Simulation summary

We ran ωB97M-V//ωB97X-D3(BJ) on the gas-phase ligand exchange Pt(CH3)2(cod) + BCl3 ⟶ Pt(CH3)Cl(cod) + BCl2CH3 (cod: 1,5-cyclooctadiene) (remark: not checked against measurements) and found that its reaction enthalpy ΔHr (298 K) is -62.2 kJ mol⁻¹, its reaction free energy ΔG at 100 °C and 1 bar is -68.8 kJ mol⁻¹, its reaction free energy ΔG at 200 °C and 1 bar is -70.0 kJ mol⁻¹, its reaction free energy ΔG at 300 °C and 1 bar is -71.0 kJ mol⁻¹ and its reaction free energy ΔG at 400 °C and 1 bar is -71.9 kJ mol⁻¹.
When a freestanding 0.64 nm (11-20) film of Al3Ir (space group P63/mmc) (3-layer slab) is calculated with DFT (r2SCAN), the DOS at EF is 0.336 states/(eV atom).
We ran DD-r2SCAN on B on Ga's site next to a vacancy of N in wurtzite GaN (space group P63mc) (net spin 0 μB at charge +3 and 1 μB at charge +2) (remark: one charge is never the lowest (negative U)) and found that its charge-state transition level (+2/+3) referenced to the VBM is 1.09 eV and its charge-state transition level (+2/+3) under the CBM is 2.60 eV.
We ran LAK on r2SCAN geometries on an O atom (bonded to 1 In, 2 Ga and 1 Zn; 2.91 Å from the defect) at interstitial H (charge +1; as a hydroxyl; nearest metals Ga at 2.3 Å, Ga at 2.4 Å, In at 2.8 Å, Ga at 2.9 Å and In at 3.0 Å) in In-Ga-Zn oxide (amorphous, 1:2:1 metal atomic ratio) (remark: such values missed their lab check; a learned potential made the glass; includes a lasting rearrangement of the glass) and found that its nuclear quadrupole coupling constant C_Q of ¹⁷O is 2.15 MHz.